Computed values

Compound	Symmetry	System	Theory	Remark	Result
hydroxylated ($\bar{1}$11) face of monoclinic-phase HfO$_2$ bearing 2.3 terminal and 2.3 bridging OH groups per square nanometer	-	C atom (in CO2; bonded to 2 O, and to O of the surface) of reacted CO2 (turned into CHO3 (with OH from the slab, on Hf)), θ = 0.76 nm⁻²	r2SCAN ΔSCF on r2SCAN+rVV10 geometries	not checked against measurements; other products may be lower	initial-state contribution to the C 1s core-level shift relative to C bonded to 2 O in gas-phase CO$_2$ 0.40 eV
amorphous indium gallium zinc oxide with an atomic ratio of In:Ga:Zn = 5:1:3	-	In atom (bonded to 5 O; 3.09 Å from the defect) at interstitial H (charge +1; as a hydroxyl; nearest metals Zn at 2.4 Å, In at 2.6 Å, Ga at 2.6 Å, In at 2.8 Å and In at 3.1 Å)	HSE06 on r2SCAN geometries	such values missed their lab check, which had only other elements; a learned potential made the glass	¹¹⁵In quadrupolar coupling constant C_Q 229 MHz
the gas-phase dissociation RhF2(OH)⁻ → RhF(OH) + F⁻	-	-	ωB97M-V//ωB97X-D3(BJ)	not checked against measurements	energy of dissociation at 0 K 2.74 eV
near-interfacial V_O in an amorphous ZrO$_2$/Al$_2$O$_3$ bilayer, both layers amorphous	-	at a depth of 5.2 Å in amorphous Al$_2$O$_3$ from interface 2, 3-fold coordinated by Al	HISS	one site in one model; a metastable level in HSE06; the same calculation in HSE06 missed its lab check	Fermi level above the amorphous ZrO$_2$ VBM at which charge states +1 and 0 have equal formation energy 4.23 eV
elementary step SiCl$_2$F* → SiClF* + Cl* on Si-terminated MoSi$_2$(10$\bar{1}$1) (hexagonal phase)	-	-	r2SCAN+rVV10//rev-vdW-DF2	the same calculation in rev-vdW-DF2 missed its lab check; the saddle has no imaginary mode on a rigid slab	activation energy from the adsorbed reactant 0.10 eV
the aqueous oxidation of the Ge-Ge bond of Ge(GeH3)F2-GeH3 (a cluster model of germanium) by peracetic acid	-	3 further explicit waters, etchant at 1 mol/L, an alternative to the lowest path found, one-step oxidation	LC-ωPBE-D3(BJ)/SMD//B3LYP-D4	this method missed its lab check; ωB97M-V's barriers for Ge and SiGe are far above those from measured etch rates	maximum Gibbs energy rise from the reactants or any minimum to a later transition state at 25 °C 132.6 kJ/mol
VCl$_2$	C2/m, No. 12	-	RPBE//rev-vdW-DF2	not checked against measurements; open d shells are described poorly without a U	enthalpy of formation at 298 K from solid V and Cl$_2$ gas at 1 bar (harmonic approximation) -1.132 eV per atom
CoCp2 adsorbed on β-Si3N4(0001) with 6.0 OH and 6.0 NH per nm²	-	coverage 0.67 per nm², intact	r2SCAN+rVV10	the surface is metastable, as it has a lower form	slab deformation energy 0.15 eV; adsorbate distortion energy 0.01 eV; adsorbate-slab interaction energy, excluding deformation energies -0.75 eV; non-local dispersion part of the adsorption energy -0.32 eV